| Compound | Symmetry | System | Theory | Result |
|---|---|---|---|---|
| Cs18CrAs14O4I10 | P1 | - | r2SCAN+rVV10 | mass per unit volume 4.26 g cm⁻³; energy relative to competing phases 48 meV atom⁻¹; cohesive energy per atom 3.11 eV atom⁻¹ |
| Th2LaSb3Te | Cc | (100) facet | r2SCAN+rVV10 | surface energy 1.0 J/m^2 |
| double perovskite OsScCa2O6 | - | (111) facet | DFT (r2SCAN) | surface energy 1.6 J/m^2 |
| Ca3AsP | R3c | - | DFT (r2SCAN) | E_form -1.3 eV atom⁻¹ |